Computed values

Crystal, Space group, Method, Remark, Heat of formation [eV/atom]
GaSc2AlB2N6, Cm, PET-OMAD-S+D3(BJ) (machine-learned potential), -, -1.2
Y4P2Se3, P-43m, GGA-PBEsol, doubtful: it includes the strain energy of another functional's geometry, -1.2
SnSi2GeO8, P-1, GGA-PBE, -, -2.0
Al3GaTe3Se, Immm, WC, -, -0.3
zinc-blende FeN, -, MACE-MPA-0 (machine-learned potential), -, 0.0
L11 CuNi, R-3m, GGA-PBEsol, -, 0.0
TaVH, Cm, WC, doubtful: it includes the strain energy of another functional's geometry, -0.2
CoNiGeSi, Pmc21, MACE-MPA-0 (machine-learned potential), -, -0.4